Crystal & Space group & Theory & Imaginary part of the dielectric constant due to interband transitions at 0.5 eV & Imaginary part of the dielectric constant due to interband transitions at 0.75 eV & Imaginary part of the dielectric constant due to interband transitions at 1 eV & Imaginary part of the dielectric constant due to interband transitions at 1.25 eV & Imaginary part of the dielectric constant due to interband transitions at 1.5 eV & Imaginary part of the dielectric constant due to interband transitions at 2 eV \\
\hline
SrNiAuP & P4/nmm, No. 129 & DFT (r2SCAN) & 71 & 52 & 20 & 13 & 13 & 8.2 \\